hybrid DFT (HSE06) predicts that ordered Zr<sub>0.5</sub>Hf<sub>0.5</sub>C (R3m, no. 160) has a computed band gap of 0.90 eV. DSH+SOC gives GeSe2O8 (C2/m) a computed band gap of 7.19 eV. hybrid DFT (HSE06) predicts that Ba2LaRuO6 (R-3) (+2% uniaxial strain along [0001]) (remark: not the ground state) has a computed band gap of 2.24 eV. hybrid DFT (HSE06) predicts that PdCu<sub>4</sub>Bi (F-43m, no. 216) has a computed band gap of 0.00 eV. DFT (LDA) gives MgCd<sub>4</sub>TeS<sub>4</sub> (Imm2, no. 44) a computed band gap of 0.61 eV. hybrid DFT (HSE06) predicts that MgSc<sub>2</sub>ZrN<sub>4</sub> (I-42m, no. 121) has a computed band gap of 3.55 eV. hybrid DFT (HSE06) predicts that ordered Rb<sub>0.5</sub>Na<sub>1.5</sub>Te (P-3m1, no. 164) (lattice fixed to that of RbAg<sub>3</sub>Te<sub>2</sub>) has a computed band gap of 1.79 eV. MS2 predicts that Ga2S2Te (I41md) (-0.75% biaxial strain in the (110) plane) has a computed band gap of 2.49 eV. DFT (LDA) predicts that In<sub>3</sub>GaN<sub>2</sub>SbP (Cm, no. 8) has a computed band gap of 0.00 eV. hybrid DFT (HSE06) gives B<sub>2</sub>NP (P3m1, no. 156) (under an applied pressure of 4 GPa) a computed band gap of 0.94 eV. HSE06+D3(BJ) gives Hf2SnS4TeSe (Cm) a computed band gap of 0.42 eV. v2-sregTM gives CsCdP (P-6m2, no. 187) a computed band gap of 0.39 eV.